Computed values

Formula; Space group; Functional; Result
orthorhombic AgZnGaTe3; C222; r²SCAN+rVV10; "crystal density 5.88 g/cc; energy above the convex hull of competing phases 22 meV per atom; cohesive energy of the solid 2.92 eV/atom"
orthorhombic Ti2ZnB2; Cmmm; DFT-PBEsol; average volume per atom 10.9 Å³/atom